Calculated properties

| compound | space group | functional | result |
|---|---|---|---|
| ZnY3N | Pmmm | HSE | enthalpy of formation -0.77 eV atom⁻¹ |
| LiYOS | P4/nmm | GGA-PBEsol | lowest Γ-point phonon frequency excluding acoustic modes (imaginary reported as negative) 71.57 cm^-1; relative permittivity ε_r (electronic contribution, averaged over directions) 5.205; Tr(κ_L)/3 at 300 K 9.849 W/m-K; lattice contribution to the thermal conductivity normal to the c axis at 300 K 12.86 W/m-K; mean κ_lat of the monoisotopic crystal at T = 300 K 10.10 W/m-K; mean long-wavelength refractive index 2.281 |